B4 magnesium sulphide
functional: WC
directionally averaged hole effective mass (harmonic mean): 0.666 mₑ
VRH shear modulus G: 16.71 GPa
VRH Young's modulus: 45.54 GPa
stiffness matrix element C11: 80.91 GPa
stiffness matrix element C12: 48.02 GPa
stiffness matrix element C13: 43.61 GPa